Compound	Case	Method	Shortest Mo–Mo bond length [Å]	Upper end of the Mo–Mo bond-length range [Å]	Length of the Mo-O bond to the adsorbed species [Å]
adsorbate-free Mo (110) facet	surface Mo atom (bonded to 10 Mo, and to O of the adsorbate; 0.1 Å above the adsorbate-free surface's top heavy atom) beside intact adsorbed SiMe3(OEt), surface concentration Γ = 0.89 nm⁻²	r²SCAN+rVV10	2.72	3.17	2.36